{"compound": "diamond cubic Si", "space_group": "Fd-3m", "system": "S on Si's site next to Sb on Si's site", "method": "r²SCAN", "pairing energy for (S_Si-Sb_Si)^{•} formed from S_Si^{×} + Sb_Si^{•} (energy cost of separating the pair) [eV]": 0.86}